DFT results

Within PBEsol, a scandium atom occupying a tantalum lattice site (Sc_Ta) in orthorhombic TaIrSi (No. 62) (1/8 substitution) is found to have a density of states within about 0.4 eV of the Fermi level of 0.392 states/eV per atom.
rhombohedral In₆O (No. 166) was studied in WC (remark: doubtful), where its density of states within about 0.4 eV of the Fermi level equals 0.378 states/eV per atom.
A neutral vacancy on the silicon sublattice (V_Si) (site 1 of 3) in tetragonal Sr₂Pt₃PdSi₄ (No. 115) (cell size N_atoms = 30) was studied in SOGGA, where its density of states within about 0.4 eV of the Fermi level equals 0.528 states/eV per atom.
Within PBEsol, trigonal Pd₂SbTe₃ (No. 147) is found to have a density of states within about 0.4 eV of the Fermi level of 0.454 states/eV per atom.